DFT results

[r2SCAN+rVV10] a shorted capacitor of polar (Pca21) Hf0.5Zr0.5O2 (001) between Ti-ended TiN(111) electrodes, 8 cation planes thick, ordered alloy, rock-salt TiN strained to fit the film, abrupt single-domain model, polarization counted from cubic fluorite, with 1/2 O removed for each outermost cation at its top interface, polarized toward the top interface, at the interface that the polarization points away from (remark: not checked against measurements; the film became distorted at an interface): number of contacts from film O to electrode Ti, normalized by interface area = 22.7 per nm², d_min(O_film–Ti_electrode) = 2.07 Å, mean contact distance d(O_film–Ti_electrode) = 2.16 Å, number of contacts from film Zr to electrode Ti, normalized by interface area = 13.9 per nm², d_min(Zr_film–Ti_electrode) = 2.90 Å, mean contact distance d(Zr_film–Ti_electrode) = 3.47 Å
[r2SCAN+rVV10] shorted TiN/PbTiO₃/TiN ferroelectric capacitor (tetragonal P4mm film, all layers (001)-oriented), 17 cation planes thick, ending in TiO2, rock-salt TiN strained to fit the film, abrupt single-domain model, at the interface that the polarization points away from (remark: not checked against measurements; the electrode is strained by up to 8.1%): number of contacts from film O to electrode Ti, normalized by interface area = 13.3 per nm², d_min(O_film–Ti_electrode) = 2.00 Å, mean contact distance d(O_film–Ti_electrode) = 2.00 Å, number of contacts from film Ti to electrode N, normalized by interface area = 6.6 per nm², d_min(Ti_film–N_electrode) = 2.32 Å, mean contact distance d(Ti_film–N_electrode) = 2.32 Å
[r2SCAN+rVV10] a shorted capacitor of polar (Pca21) ZrO2 (001) between Ti-ended TiN(111) electrodes, 8 cation planes thick, rock-salt TiN strained to fit the film, abrupt single-domain model, polarization counted from cubic fluorite, at the interface that the polarization points away from (remark: not checked against measurements): number of contacts from film O to electrode Ti, normalized by interface area = 22.5 per nm², d_min(O_film–Ti_electrode) = 2.07 Å, mean contact distance d(O_film–Ti_electrode) = 2.15 Å, number of contacts from film Zr to electrode Ti, normalized by interface area = 26.3 per nm², d_min(Zr_film–Ti_electrode) = 2.91 Å, mean contact distance d(Zr_film–Ti_electrode) = 3.45 Å